Sc3FeGa3Sn2 intermetallic (P-62m)
functional: r²SCAN
cell volume per atom: 19 Å3/atom

strontium copper tin arsenide Sr2Cu4SnAs3 (P-4m2)
functional: r²SCAN
shear modulus: 36.9 GPa
Young modulus: 95.6 GPa
transverse contraction ratio: 0.30
density: 6.62 g/cm^3
inverse volume compressibility: 78.3 GPa
universal anisotropy factor A_U: 0.09

hafnium iron boride HfFe3B2 (P6/mmm)
functional: r²SCAN
interband part of Im ε(ω) at a photon energy of 3 eV: 14
interband part of Im ε(ω) at a photon energy of 5 eV: 8.7

potassium barium bismuth oxide KBa3BiO6 (R-3c)
functional: r2SCAN + SOC
spin-splitting energy ΔE (VB): 0.00 meV
spin-splitting parameter α of the valence band: 0.00 eV Å
SOC-induced conduction-band spin splitting: 0.00 meV
coefficient α of the linear-in-k spin splitting in the conduction band: 0.00 eV Å

Sr2Zn3Ga4Al intermetallic (P-4m2)
functional: r²SCAN
aluminum 3p occupation number per atom: 2.4
occupied Al 3p band centre relative to E_F: -3.56 eV

Mg5Al2Sn intermetallic (I4/mcm)
functional: r²SCAN
interband part of Im ε(ω) at a photon energy of 3 eV: 9.5
interband part of Im ε(ω) at a photon energy of 5 eV: 2.0

Pd6SnBi intermetallic (P4/mmm)
functional: r²SCAN
bare conduction-electron plasma energy E_p: 3.57 eV
smallest eigenvalue of the unscreened plasma frequency tensor: 3.46 eV
energy of the lowest-lying plasmon: 20.61 eV
LSPR quality factor −ε′/ε″ (λ = 633 nm): 0.24
solar absorptance of an opaque sample: 37 %
T_vis of a 10 nm film: 15 %

YCuBN (P4/nmm)
functional: r²SCAN
width of the hyperbolic frequency range: 0.00 eV
mean imaginary dielectric constant ε₂ due to interband transitions at wavelengths of 800 to 2500 nm: 16

potassium indium fluoride KIn2F7 (Immm)
functional: r²SCAN
energy separation between the two highest valence bands: 0.00 eV

Cs4AgIBr2 (P2/m)
functional: r2SCAN+rVV10
energy separation between the two highest valence bands: 2.04 eV

Zr4GeAs (P4/mcc)
functional: r²SCAN
volume-normalized absorption cross section of a small nanosphere in water (400–700 nm): 14 μm²/μm³
volume-normalized absorption cross section of a small nanosphere in water (700–1350 nm): 4.5 μm²/μm³

Sc2RhPtAl4 intermetallic (Amm2)
functional: r²SCAN
aluminum 3p occupation number per atom: 2.3
occupied Al 3p band centre relative to E_F: -3.16 eV